Computed values

crystal; symmetry; case; functional; result
orthorhombic Mn2Rh3AgIn2; #59; -; DFT (r2SCAN); E_form -0.39 eV/atom
tetragonal MgIn2Te4 (magnesium indium telluride); #82; -; derived from HSE06, and from the study of doping limits (r2SCAN+rVV10, against HSE06's band edges); doping-limit window width 0.78 eV
tetragonal Ti4VAl10Ge5; #87; (312) facet, slab: large; RPBE; "DFT-RPBE adsorption energy E_ads of Cl -1.18 eV; ΔE_ads(OH) at the RPBE level -0.93 eV; RPBE adsorption energy difference ΔE_Cl − ΔE_OH -0.25 eV"
ThHf2O6; Pbcn; (311) surface, against: GaN; band alignment (HSE06, as a correction to r2SCAN); "ΔE_c relative to GaN (HSE06) 1.90 eV; hole barrier height Φ_h from GaN (HSE06) 1.46 eV; HSE06 barrier min(Φ_e, Φ_h) for injection from GaN at the most stable surface 1.46 eV"